| crystal | system | functional | remark | result |
|---|---|---|---|---|
| Re at the Σ17 (530)[001] symmetric tilt boundary in bcc Mo | one solute atom per 0.87 nm² | DFT-PBEsol | only its sign in r2SCAN was checked against measurements | change in Griffith work of interfacial separation per solute atom (Rice-Wang, negative if embrittling), solute kept at the site where cleavage finds it 0.48 eV |
| S→Al substitution (S in place of Al) at the Σ3 (111)[1-10] symmetric tilt GB in CsCl-structure RuAl | one solute atom per 0.62 nm² | DFT-PBEsol | not checked against measurements; the fracture surfaces are metastable | free-surface minus interface segregation energy per solute atom (Rice-Wang, negative = embrittling), with the most stable site on either fracture surface -1.80 eV |
| N at the Σ7 (321)[-111] symmetric tilt grain boundary in fcc Ir | one solute atom per 0.83 nm² | DFT (r2SCAN) | only its sign was checked against measurements | change in Griffith work of interfacial separation per solute atom (Rice-Wang, negative if embrittling), solute kept at the site where cleavage finds it -2.09 eV; solute-induced change in work of separation, without solute migration to a more stable surface site -0.40 J/m^2 |
| Co occupying an Al site at the coincidence-site-lattice Σ5 (310)[001] symmetric tilt boundary in θ-CuAl2 | one solute atom per 0.91 nm² | DFT-PBEsol | not checked against measurements; a lower, rearranged form isn't counted | change in Griffith work of interfacial separation per solute atom (Rice-Wang, negative if embrittling), solute kept at the site where cleavage finds it 0.73 eV |
| Si occupying Al sites at the coincidence-lattice interface of Al3Sc(111) against Ti-terminated TiN(111) | one solute atom per 0.87 nm², matched at 1:4 surface cells, rotated by 0°, TiN strained by -3.4% and -3.4% | DFT (r2SCAN) | this method missed its lab check; an idealized interface, with no sites tried inside the TiN; the conductor would break within itself first | solute-induced change in the work of separation per solute atom in the Rice-Wang model, solute on the TiN side after fracture (negative = embrittling) 0.78 eV; segregation-induced change in W_sep per unit area (solute staying on the TiN fracture surface) 0.14 J/m^2 |
| Ta substituting for Sc at the Σ5 (210)[001] symmetric tilt grain boundary in L12 Al3Sc | one solute atom per 1.12 nm² | RPBE | not checked against measurements | free-surface minus interface segregation energy per solute atom (Rice-Wang, negative = embrittling), with the most stable site on either fracture surface -0.19 eV |
| Si at the [001] Σ13 (320) symmetric tilt grain boundary in fcc Cu | one solute atom per 0.69 nm² | DFT (r2SCAN) | only its sign was checked against measurements | change in Griffith work of interfacial separation per solute atom (Rice-Wang, negative if embrittling), solute kept at the site where cleavage finds it -0.03 eV; solute-induced change in work of separation, without solute migration to a more stable surface site -0.01 J/m^2 |
| Ti at the Rh(111)/Ti-terminated TiN(111) coincidence interface | one solute atom per 1.00 nm², matched at 16:13 surface cells, rotated by 13.9°, TiN strained by -0.4% and -0.4% | DFT-PBEsol | the same calculation in r2SCAN missed its lab check; an idealized interface, with no sites tried inside the TiN; the conductor would break within itself first | solute-induced change in the work of separation per solute atom in the Rice-Wang model, solute on the TiN side after fracture (negative = embrittling) 3.27 eV |